The reaction O-H* + MoOCl4 → O-MoOCl3* + HCl at a full inhibitor layer of bis(dimethylamino)dimethylsilane (bound by SiMe2(NMe2)2 + H* → SiC4H12N* + C2H7N; 1.8 per nm²) on amorphous Al2O3 with 7.2 OH/nm² (cell footprint 1.11 nm²) was studied in r2SCAN+rVV10 (remark: not checked against measurements; from a constrained structure, not a true saddle; one patch of a glass that a learned potential made; the products lie above the transition state; the slab has a lower form), where its transition-state level, with the zero of energy at the separated reactants equals -0.79 eV and its ΔE‡ shift of the TS level by the inhibitor (inhibited − uninhibited, best site on each) equals 0.48 eV.
The reaction HfCp(NMe2)3 → Hf(C5H5)(NMe2)2* + NMe2* (HfCp(NMe2)3 = (cyclopentadienyl)tris(dimethylamido)hafnium) at a full inhibitor layer of benzaldehyde (bound by benzaldehyde → C7H5O* + ½ H2; 2.5 per nm²), less one molecule per cell, on bare Ru(0001) slab (cell footprint 1.57 nm²) was studied in optB88-vdW//r2SCAN+rVV10 (remark: not checked against measurements), where its transition-state level, with the zero of energy at the separated reactants equals 0.82 eV, its barrier height measured from the adsorbed state equals 2.09 eV, its ΔE‡ shift of the TS level by the inhibitor (inhibited − uninhibited, best site on each) equals 2.52 eV and its reaction energy with the products still adsorbed, referenced to the separated reactants equals 0.32 eV.
The reaction Mo(cht)(CO)3 → C10H7MoO3* + H* (by C-H scission; Mo(cht)(CO)3 = tricarbonyl(cycloheptatriene)molybdenum) on bare Cu(111) slab (cell footprint 0.88 nm²) was studied in optB88-vdW//r2SCAN+rVV10 (remark: r2SCAN+rVV10 missed its lab check on barriers; crowded by its periodic images), where its transition-state level, with the zero of energy at the separated reactants equals -0.03 eV.
Within optB88-vdW//r2SCAN+rVV10, the reaction [C5H13O2Si]* + Mo(PhEt)2 → [C5H13O2Si]Mo(PhEt)* + PhEt (Mo(PhEt)2 = bis(ethylbenzene)molybdenum) at a full inhibitor layer of trimethoxy(propyl)silane (bound by Si(nPr)(OMe)3 + H* → SiC5H13O2* + CH4O; 2.8 per nm²), less one molecule per cell, on amorphous SiO2 with 4.1 OH/nm² (cell footprint 1.45 nm²) (remark: not checked against measurements; from a constrained structure, not a true saddle; one patch of a glass that a learned potential made; the constraint may raise the top; the slab has a lower form) is found to have a transition-state level, with the zero of energy at the separated reactants of 1.50 eV and a barrier height measured from the adsorbed state of 2.72 eV.
Within rev-vdW-DF2//r2SCAN+rVV10, the reaction O-[C6H15Si]* + HfCp(NMe2)3 → O-Hf(C5H5)(NMe2)2* + [C6H15Si]NMe2 (HfCp(NMe2)3 = (cyclopentadienyl)tris(dimethylamido)hafnium) at a full inhibitor layer of butyl(dimethylamino)dimethylsilane (bound by SiMe2(nBu)(NMe2) + H* → SiC6H15* + C2H7N; 2.5 per nm²) on amorphous HfO2 with 6.7 OH/nm² (cell footprint 1.19 nm²) (remark: not checked against measurements; from a constrained structure, not a true saddle; one patch of a glass that a learned potential made) is found to have a transition-state level, with the zero of energy at the separated reactants of 3.79 eV and a barrier height measured from the adsorbed state of 4.49 eV.
Within optB88-vdW//r2SCAN+rVV10, the reaction MoCl5 → MoCl4* + Cl* at a full inhibitor layer of methanethiol (bound by MeSH → CH3S* + ½ H2; 7.8 per nm²), less one molecule per cell, on bare Mo(110) slab (cell footprint 1.54 nm²) (remark: not checked against measurements; from a constrained structure, not a true saddle; the inhibitors move aside, over an unknown barrier) is found to have a transition-state level, with the zero of energy at the separated reactants of -1.10 eV.
The reaction C4H9* + H2O → C4H10 + OH* at a full inhibitor layer of butanethiol (bound by BuSH → C4H9* + S* + ½ H2; 2.7 per nm²) on bare W(110) slab (cell footprint 1.48 nm²) was studied in r2SCAN+rVV10 (remark: this method missed its lab check on layers' densities and losses), where its transition-state level, with the zero of energy at the separated reactants equals 0.38 eV, its reaction energy with the products still adsorbed, referenced to the separated reactants equals -1.06 eV, its ΔE, separated reactants → separated products equals -0.53 eV, its overall energy change from isolated reactants to isolated products (with annealing of the surface) equals -0.77 eV and its desorption energy E_des of the gas-phase product equals 0.53 eV.
Within HSE06-D3(BJ)//r2SCAN+rVV10, the reaction O-H* + Ru(EtCp)2 → O-Ru(EtCp)* + EtCpH (Ru(EtCp)2 = bis(ethylcyclopentadienyl)ruthenium) at a full inhibitor layer of acetic acid (bound by AcOH + OH* → C2H3O2* + H2O; 4.5 per nm²), less one molecule per cell, on hydroxylated m-ZrO2(-111) with 4.5 bridging OH/nm² (cell footprint 1.33 nm²) (remark: not checked against measurements) is found to have a transition-state level, with the zero of energy at the separated reactants of 2.03 eV, a barrier height measured from the adsorbed state of 3.28 eV, a ΔE‡ shift of the TS level by the inhibitor (inhibited − uninhibited, best site on each) of 1.25 eV, a reaction energy with the products still adsorbed, referenced to the separated reactants of 1.19 eV and a ΔE, separated reactants → separated products of 1.49 eV.